[Stillinger-Weber (force field)] wurtzite cadmium monosulfide, +1% (10-10) biaxial strain: lowest zone-center optical phonon frequency (negative if imaginary) = 95.18 cm^-1
[PBE+D3(BJ)] ordered MgS0.5Se0.5 (P3m1): lowest zone-center optical phonon frequency (negative if imaginary) = 57.86 cm^-1
[PET-OMat-S (machine-learned potential)] V2PbGe (Pmmm): lowest zone-center optical phonon frequency (negative if imaginary) = -115.5 cm^-1
[CHGNet 0.3.0 (machine-learned potential)] magnesium dicarbide (I4/mmm): lowest zone-center optical phonon frequency (negative if imaginary) = 242.0 cm^-1
[MACE-MPA-0 (machine-learned potential)] Sr2HfTaO6 (I4/m): lowest zone-center optical phonon frequency (negative if imaginary) = -44.82 cm^-1
[BLYP] CaAuNiP2 (I-4m2): lowest zone-center optical phonon frequency (negative if imaginary) = -43.30 cm^-1
[SevenNet-0 (machine-learned potential)] IrCo5 (C2/m): lowest zone-center optical phonon frequency (negative if imaginary) = 93.39 cm^-1
[DFT-PBEsol] zinc blende tantalum(IV) carbide, sheared by +4.5% between the [001] and [110] axes: lowest zone-center optical phonon frequency (negative if imaginary) = 633.1 cm^-1
[MACE-MPA-0+D3(BJ) (machine-learned potential)] Cd2HgZn3Se6 (P3m1): lowest zone-center optical phonon frequency (negative if imaginary) = 17.68 cm^-1
[MACE-MPA-0 (machine-learned potential)] PtCoSi (F-43m): lowest zone-center optical phonon frequency (negative if imaginary) = 174.5 cm^-1
[PET-MAD-S 1.6 (machine-learned potential)] ScNbH2 (Pmmm), +3.6% (100) biaxial strain: lowest zone-center optical phonon frequency (negative if imaginary) = 205.4 cm^-1
[DFT-PBEsol] Sc3GaP4 (Cm): lowest zone-center optical phonon frequency (negative if imaginary) = 39.00 cm^-1
[GFN1-xTB (tight binding)] Ga2AlBAs4 (P3m1): lowest zone-center optical phonon frequency (negative if imaginary) = 33.13 cm^-1
[DFT-PBEsol] Ru2B3 (P6_3/mmc), +1% (0001) biaxial strain: lowest zone-center optical phonon frequency (negative if imaginary) = 121.8 cm^-1
[DFT-PBE] BiSbSe2Te, nanosheet: lowest zone-center optical phonon frequency (negative if imaginary) = 43.51 cm^-1
[BLYP] dipalladium silicide (Fm-3m), +1.5% (001) biaxial strain: lowest zone-center optical phonon frequency (negative if imaginary) = 138.5 cm^-1
[DFT-PBEsol] SnWO5 (Pm): lowest zone-center optical phonon frequency (negative if imaginary) = -102.6 cm^-1
[DFT (LDA)] ordered GeS0.25Se0.5Te0.25 (Pm): lowest zone-center optical phonon frequency (negative if imaginary) = 32.99 cm^-1
[SevenNet-0 (machine-learned potential)] Pb2HfRuO6 (P4/mmm): lowest zone-center optical phonon frequency (negative if imaginary) = -124.8 cm^-1
[DFT-PBE] YSc4GaN6 (C2): lowest zone-center optical phonon frequency (negative if imaginary) = 58.51 cm^-1
[DFT-PBE] KLi6BiO6 (R-3m), +1.5% axial strain in the [1-100] direction: lowest zone-center optical phonon frequency (negative if imaginary) = 79.58 cm^-1, average high-frequency dielectric constant = 3.848, mean long-wavelength refractive index = 1.962
[PET-OMat-S (machine-learned potential)] K2IBr (P4/mmm): lowest zone-center optical phonon frequency (negative if imaginary) = 34.84 cm^-1
[DFT-PBEsol] inverse Heusler Mn2CoAl (F-43m), +1.6% (001) biaxial strain (remark: doubtful): lowest zone-center optical phonon frequency (negative if imaginary) = 245.1 cm^-1
[PET-MAD-S 1.6 (machine-learned potential)] ordered GaP0.5Sb0.5 (P-4m2): lowest zone-center optical phonon frequency (negative if imaginary) = 78.44 cm^-1